Computed values

With ωB97X-D3(BJ), we obtain for the gas-phase protonolysis TS for SnCl₄ + PH₃ → Sn(PH₂)Cl₃ + HCl (on the singlet potential energy surface) a bond-breaking Sn···Cl distance of 2.75 angstrom, a MBO(Sn–Cl) for the breaking bond of 0.46, a bond-breaking H···P distance of 1.60 angstrom, a MBO(H–P) for the breaking bond of 0.57, a d(Sn–P) of the forming bond of 2.49 angstrom and a MBO(Sn···P) for the bond being formed of 0.80.
Calculations on the product complex of the vapor-phase ligand redistribution SnCl₂ + BBr₃ → SnBrCl + BBr₂Cl (multiplicity: singlet) with ωB97X-D3(BJ) yield a length of the Sn–Cl bond that is cleaved in the reaction of 3.51 angstrom, a MBO(Sn–Cl) for the bond broken during the reaction of 0.04, a length of the B–Br bond that is cleaved in the reaction of 2.09 angstrom, a MBO(B–Br) for the bond broken during the reaction of 0.89, a distance between the Sn and Br atoms that become bonded in the reaction of 2.74 angstrom and a Mayer bond order for the tin–bromine bond established in the course of the reaction of 0.53.